Simulation summary

WP2 (Cmc2_1), substitutional Li impurity at the W site, substitution level 1/12 by DFT (PBEsol) => substitution energy 1.61 eV
TiCo2Se3 (P21/m) by HSE06 hybrid DFT => net moment 0.67 μB/atom
HfFeRhAl, (110) film, about 9 Å thick by MS-B86bl (remark: doubtful) => work function 4.20 eV
Y2ScAu2 (P4/mbm), (101) face, 11.8 Å thick film by r2SCAN meta-GGA => density of states within about 0.2 eV of the Fermi level 1.227 states/eV per atom
Ba2Pd6GaAs (R-3m), neutral Ga self-interstitial, 30-site supercell, all Δμ = 0 relative to the elemental phases by r2SCAN meta-GGA => defect formation energy 0.65 eV
MgPd3P, (010) film, about 8 Å thick (on the ordered crystal's own axes), with Zn for the outermost Mg by HISS+SOC => calculated band gap 0.00 eV
MnRhTe, (110) film, about 11 Å thick (on the ordered crystal's own axes), with Ni for the outermost Mn by r2SCAN meta-GGA => work function 4.55 eV
FeGe2 (I4/mcm), Pd substituting for Ge, 1 in 16 by MS1 (remark: doubtful: it includes the strain energy of another functional's geometry) => substitution energy 0.14 eV
MnFeCo2Ni4 (P4/mmm), substitutional Ru impurity at the Co site (next to 4 Mn and 8 Ni), substitution level 1/8 by MACE-MPA-0 (machine-learned potential) => substitution energy 0.32 eV
Sr3ZnIn (Cmcm), (001) face, 8.5 Å thick film by HSE06 hybrid DFT (remark: doubtful: it includes the strain energy of another functional's geometry) => surface energy 0.51 J/m2
LaAg5Zn7 (C2), neutral Zn-site vacancy (next to 5 Ag, 2 La and 5 Zn), 26 atoms/cell by DFT (PBEsol) => density of states within about 0.4 eV of the Fermi level 0.444 states/eV per atom
NaAcPo2 (R-3m), (11-20) face, 4.8 Å thick film by r2SCAN meta-GGA => ionization energy 5.00 eV